Simulation summary

Formula & Case & Theory & Remark & Result \\
\hline
hexagonal wurtzite Al$_{0.67}$Sc$_{0.33}$N with a cation-site Zn fraction of 8.33% and an anion-site O fraction of 8.33% & zero pressure, one Al$_{28}$Sc$_{16}$Zn$_4$N$_{44}$O$_4$ SQS, single-domain state & PBEsol & not checked against measurements & piezoelectric coefficient e$_{33}$ 3.13 C/m²; piezoelectric coefficient e$_{31}$ -0.80 C/m²; piezoelectric coefficient e$_{15}$ -0.22 C/m²; effective e$_{31}$ of a clamped film -3.21 C/m² \\
diffusion of the Co vacancy along the coincidence interface of Si-terminated CoSi2(111) with bcc Ta(110) & matched at 5:8 surface cells, rotated by 24.7°, Ta strained by 0.5% and -1.5% & RPBE & the same calculation in r2SCAN missed its lab check; an idealized interface & energy change on moving the defect from bulk CoSi$_2$ to the boundary (negative if energetically favourable) -1.03 eV \\